an O dangling bond (backed by one Si) with added F near the interface of SiO2 on the polar faces of 4H-SiC (3.3 Å into the amorphous SiO2 from interface 1, the Si face, (0001), of 4H-SiC against SiO2) was studied in HSE06 (remark: one site in one model; a metastable level; a lower structure may be missing; the passivant doesn't stay bonded at the defect; the defect moves or rebonds away from this site; a nearby site is lower; a lower state of another sort isn't counted; its depth differs with its charge; this method missed its lab check), where its defect level (+1/0) above EV of 4H-SiC equals 1.43 eV and its defect level (0/-1) above EV of 4H-SiC equals 1.26 eV.